First-principles data

PBE+D3(BJ) gives HfSSe in P3m1 (+1% biaxial strain in the (0001) plane) (remark: without LO-TO splitting) a top optical phonon of 298 cm-1.

PET-MAD-S 1.6 (machine-learned potential) gives AgInAsCl in P3m1 (remark: without LO-TO splitting) a top optical phonon of 237 cm-1.

PBE predicts that cadmium aluminum niobium sulfide (Cd2AlNbS6) in R3 (remark: without LO-TO splitting) has a top optical phonon of 384 cm-1.

PET-OMat-S (machine-learned potential) gives AlC2N2Nb3 in Cm (remark: without LO-TO splitting) a top optical phonon of 595 cm-1.